DFT results

Within HSE06 hybrid DFT, KNaCuAs [Pmma] is found to have a calculated E_gap of 1.20 eV.
Within HSE06 hybrid DFT, CeSnSe4 [Imm2] is found to have a calculated smallest direct gap of 1.48 eV.
KCrS2 [Fd-3m] was studied in r2SCAN meta-GGA, where its net spin moment equals 0.75 μB per atom.
Within optB86b-vdW, Ba3Sc2O5Cl2 [I4/mmm] is found to have a net spin moment of 0.00 μB per atom.
calcium zirconium sulfide (CaZrS3) [R3c] was studied in r2SCAN+D3, where its mean atomic volume equals 23.2 Å³ per atom.
Lu2ReRu3Al2 [Pn-3m] was studied in r2SCAN meta-GGA, where its E_f equals -0.27 eV/atom.
Within r2SCAN meta-GGA, BaCu2P2 [I4/mmm] is found to have a net spin moment of 0.00 μB per atom.
LaO2 [C2/m] was studied in HSE06 hybrid DFT, where its calculated E_gap equals 4.25 eV.
molysite (FeCl3) [R-3] was studied in r2SCAN+U+rVV10, where its crystal density equals 2.92 g/cm^3 and its formation energy ΔE_cp relative to the most competing phases equals -101 meV/atom. Experiment gives FeCl3 (R-3) a density of 2.9 g/cm³ (hexagonal, 298 K).
MgCo2O3 [C2/m] was studied in r2SCAN+U, where its crystal density equals 5.49 g/cm^3 and its formation energy ΔE_cp relative to the most competing phases equals 3 meV/atom.
Within r2SCAN+rVV10, CdMn2O4 [I41/amd] is found to have a max. atomic moment of 3.24 Bohr magnetons, a magnetisation μ_0M of 0.00 T and a ferromagnetic stabilization energy relative to the lowest competing magnetic order of -63 meV per magnetic atom.
Within r2SCAN+D4, (SeCl3)(ClO4) [P-3] is found to have a net spin moment of 0.00 μB per atom.
Within r2SCAN meta-GGA, Rh3H8 [I4/mmm] is found to have an E_f of -0.03 eV/atom.
Within r2SCAN meta-GGA, TiFeCoSn [P4/nmm] is found to have a crystal density of 8.28 g/cm^3, a cohesive energy E_c of 4.58 eV/atom and a total DOS at the Fermi energy of 0.359 per eV per atom.
Ag2ZnSe2 [P-4m2] was studied in r2SCAN+rVV10, where its compression modulus equals 68 GPa.
K2Na2PdSe3 [Cmcm] was studied in r2SCAN+rVV10, where its crystal density equals 3.55 g/cm^3 and its cohesive energy E_c equals 3.14 eV/atom.